First-principles data

| formula | symmetry | experiment | theory | remark | result |
|---|---|---|---|---|---|
| EuGe | Cmcm, No. 63 | - | r2SCAN+rVV10 | - | formation energy from the elements -0.84 eV atom⁻¹ |
| Mg3ZnO3F2 | P3m1, No. 156 | - | r2SCAN+rVV10 | - | net magnetic moment μ 0.00 μB/atom |
| BaCuF4 | Cmc21, No. 36 | - | r2SCAN+rVV10 | - | density ρ 5.45 g cm⁻³; formation energy ΔEcp relative to the most competing phases 0 meV atom⁻¹; energy of cohesion 4.73 eV atom⁻¹ |
| SbOCl5 | R3 | - | DD-r2SCANH with spin-orbit coupling | - | Eg^dir − Eg (DD-r2SCANH) 0.02 eV |
| RaSrTe4 | I422, No. 97 | - | r2SCAN+rVV10 | - | volume 38.2 A^3/atom |
| La3SbSe3 | Cc, No. 9 | - | r2SCAN+rVV10 | - | formation energy from the elements -2.11 eV atom⁻¹ |
| rock-salt PbSe | Fm-3m | band gap = 0.27 eV (approximate) | HSE06 with spin-orbit coupling | - | calculated bandgap 0.15 eV |
| K2CrCl4 | P21/c, No. 14 | K2CrCl4 (phase not stated): formation enthalpy = -303.6 kcal/mol | r2SCAN+U+rVV10 | - | formation energy from the elements -1.87 eV atom⁻¹ |
| BaBi2Ta2O9 | I4/mmm | - | r²SCAN | - | net magnetic moment μ 0.00 μB/atom |
| CuSiO3 | Pmma, No. 51 | - | r²SCAN | the crystal is unstable | energy required to liberate one O2 molecule 2.52 eV per molecule |
| FeHfCl6 | P-31c | - | r2SCAN+U+rVV10 | - | formation energy from the elements -1.77 eV atom⁻¹ |
| BaSrThO4 | Cmc21, No. 36 | - | r²SCAN | - | density ρ 6.71 g cm⁻³; formation energy ΔEcp relative to the most competing phases 111 meV atom⁻¹; energy of cohesion 6.36 eV atom⁻¹ |